At the PBE hop and exchange barriers with kinetic Monte Carlo level, Pd on Pd(100) at +2% strain, at 390 K and 0.3 ML/s shows an atoms swapped into the seed of 0.0 %.